Calculations on the (100) surface of Ag4HgGe2S7 in Cc with r2SCAN+rVV10 yield a surface energy of 0.44 J/m2.
Calculations on the (111) surface of Sc4NiGe8 in Pmm2 (no spin) with r2SCAN yield a surface energy of 1.15 J/m2.
Calculations on Li₂ZnGe₃ in P3m1 with r2SCAN yield a volume of 17.0 Å³/atom.
Calculations on the (001) surface of La4Pt3Si in Pmm2 with r2SCAN+rVV10 yield a surface energy of 0.90 J/m2.